* Ge(111), with one Br on each top Ge atom, etch step (*Ge)3GeBr + H2O(g) → (*Ge)2GeBr(OH) + *GeH (H2O breaking the Ge-Ge back bond), 1.25 nm² cell: r²SCAN+rVV10 length of the new Ge-O bond in the product 1.79 Å, length of the new Ge-H bond in the product 1.56 Å
* α-cristobalite SiO$_{2}$(101) with a single-silanol density of 4.9 nm⁻², band of the bend of CH bonded to two C and Hf (mixed with the C-C stretch of CH bonded to two C and Hf; the 2nd highest in wavenumber of 7 such; 2 modes per cell) at the reacting site after the step O-H* + Hf(MeCp)2Me(OMe) → O-Hf(MeCp)Me(OMe)* + MeCpH, 1.6 nm² per periodic cell: DFT (PBEsol) (remark: not checked against measurements; the product may have lower forms) infrared intensity (per cell, field normal to the surface) 0.1 km/mol
* an In vacancy near the interface of pseudomorphic In0.5Ga0.5As on InP(001), 2.2 Å into the In0.5Ga0.5As from interface 1, at a site bonded to 4 As: HSE06 hybrid DFT (remark: one site in one model; the defect moves or rebonds away from this site) net spin moment (charge state +1) 0.00 μB, shortest distance across the vacancy, As-As (charge state +1) 2.47 Å
* SiHCl$_{3}$* dissociation into SiCl$_{3}$* and H* on Si-terminated Mo$_{3}$Si(110) with 11.8 preadsorbed N atoms per nm², slab cell with a surface area of 1.35 nm²: harmonic transition-state theory on rev-vdW-DF2 (remark: this method missed its lab check on clean surfaces' barriers; the layer has a lower arrangement that the search missed; the surface itself rearranges; counts from the reactant's rearranged layer; may include a further rebuilding of the surface) log10 of the reaction probability per collision from the gas (300 °C, if the layer doesn't block it) -4.3
* Pt (#225), interstitial Cl at the 60° dislocation with Burgers vector b = 1/2⟨110⟩, Burgers vector b = 1/2⟨110⟩, ξ = ⟨110⟩, glide on (111), linear defect density of 1 per 8.3 Å: DFT (PBEsol) (remark: the same calculation in r2SCAN missed its lab check in other metals) binding energy to the dislocation (positive if they attract) 4.08 eV
* amorphous GaZnO_x (Ga/Zn = 1/5), O atom (bonded to 2 Ga and 2 Zn at 1.87 to 2.21 Å), quenched, defect-free, sample ID 6: r²SCAN with semicore states (remark: such values missed their lab check; a learned potential made the glass) quadrupole coupling C_Q of ¹⁷O -1.92 MHz
* anatase TiO$_{2}$(001) hydroxylated to 4.7 terminal OH groups/nm², O atom (in C4H8O; bonded to C, and to Ti of the surface; accepting an H bond from O) of reacted butanal (turned into C4H9O2 (with OH from the slab, on Ti)), adsorbate coverage of 0.78 per nm²: r²SCAN+rVV10 (remark: the real surface's full reconstruction is left out; other products may be lower) bond length O-C 1.42 Å, bond length O-Ti (to the surface) 1.83 Å, hydrogen-bond length from H to its acceptor (accepted from O) 1.65 Å, height above the adsorbate-free surface's top heavy atom 0.0 Å
* CuInP2S6-type monolayer of CuBiP2S6 at the transition state of uniform polarization reversal, the polar form is taken with its dipole pointing up, doped by two symmetric gates, carriers at 300 K, atoms held fixed: DFT-LDA (remark: not checked against measurements) electronic free energy relative to its polar form with 10×10¹³ holes per cm² 62.10 meV per 10-atom cell, electronic free energy relative to its polar form with 3×10¹³ holes per cm² 123.96 meV per 10-atom cell, electronic free energy relative to its polar form with 1×10¹³ holes per cm² 149.02 meV per 10-atom cell, electronic free energy relative to its polar form with no carriers 163.00 meV per 10-atom cell, electronic free energy relative to its polar form with 1×10¹³ electrons per cm² 156.02 meV per 10-atom cell, electronic free energy relative to its polar form with 3×10¹³ electrons per cm² 142.60 meV per 10-atom cell